Calculated properties

YPtAuAg in I-4m2 was studied in LDA, where its volume equals 17.7 Å³ per atom.
Within HSE06+D3(BJ), ordered Al0.25Ga0.75OF in No. 156 is found to have a lowest optical phonon at the zone centre (negative if imaginary) of 84.85 cm⁻¹.
Within PBEsol, ordered Mg0.5Hg0.5Te0.25Se0.75 in No. 8 is found to have a bulk modulus of 45 GPa.
Ba2CdSeO6 in No. 225 was studied in PBEsol, where its longitudinal speed of sound in a polycrystal equals 5.543 km/s, its transverse speed of sound in a polycrystal equals 3.017 km/s and its elastic Debye temperature equals 420.4 K.
Within vdW-DF2, CaRhPtO6 in P312 is found to have a density of states within about 0.2 eV of the Fermi level of 0.459 states/eV per atom, a spin polarisation near the Fermi level of -73.23 % and a largest spin moment on one atom of 0.930 μB.
HfSe2 in R-3m (-3% biaxial strain in the (0001) plane) was studied in SCAN+rVV10, where its volume equals 24.6 Å³ per atom.
Within TM, ordered W0.5Mo0.5Pt in No. 25 is found to have a formation energy of -0.28 eV per atom.
Within r²SCAN, Sr2NiAl2Ga in P-6m2 is found to have a volume of 25.3 Å³ per atom.